Simulation summary

r²SCAN gives wurtzite-derived BeSiN2 a strongest infrared line between 770 and 1250 cm⁻¹ of 783 cm⁻¹, a share of the strongest infrared line between 770 and 1250 cm⁻¹ in the strength of all of 16 %, a strength of the strongest infrared line between 770 and 1250 cm⁻¹ of 727 km/mol per formula unit and a strength per volume of all the infrared lines between 770 and 1250 cm⁻¹ of 65.24 km/mol per Å³.

r²SCAN gives Al1 Li1 O6 Si2 in C2/c (remark: with a line 88% as strong at 870 cm⁻¹) a strongest infrared line between 770 and 1250 cm⁻¹ of 1023 cm⁻¹.

r²SCAN predicts that Li2Si3B2O10 in C2 (remark: with a line 85% as strong at 921 cm⁻¹) has a strongest infrared line between 770 and 1250 cm⁻¹ of 973 cm⁻¹.

r²SCAN gives Al1 O8 P2 Sc1 in I-4m2 a strongest infrared line between 770 and 1250 cm⁻¹ of 982 cm⁻¹, a share of the strongest infrared line between 770 and 1250 cm⁻¹ in the strength of all of 33 %, a strength of the strongest infrared line between 770 and 1250 cm⁻¹ of 3671 km/mol per formula unit and a strength per volume of all the infrared lines between 770 and 1250 cm⁻¹ of 53.93 km/mol per Å³.

r2SCAN+rVV10 gives P2TeO7 in P21 a strongest infrared line between 770 and 1250 cm⁻¹ of 966 cm⁻¹, a share of the strongest infrared line between 770 and 1250 cm⁻¹ in the strength of all of 18 %, a strength of the strongest infrared line between 770 and 1250 cm⁻¹ of 2101 km/mol per formula unit and a strength per volume of all the infrared lines between 770 and 1250 cm⁻¹ of 57.89 km/mol per Å³.